First-principles data

PtVO3 in P-1, temperature: 300, mass of: Pt, mass: 58.7 / Boltzmann equation in r2SCAN+U, with Pt's mass set to 58.7 (remark: without scattering by spins) / lattice thermal conductivity along the b axis at 300 K (BTE, r2SCAN+U) with the atomic mass of one element modified 5.12 W/(m·K) / κ_L along c at 300 K (r2SCAN+U BTE, modified mass for one element) 7.97 W/(m·K)
VB2O4 in C2/c, temperature: 300, mass of: V, mass: 16.0 / Boltzmann equation in r2SCAN+U, with V's mass set to 16 (remark: without scattering by spins) / lattice thermal conductivity along the b axis at 300 K (BTE, r2SCAN+U) with the atomic mass of one element modified 49.40 W/(m·K) / κ_L along c at 300 K (r2SCAN+U BTE, modified mass for one element) 78.01 W/(m·K)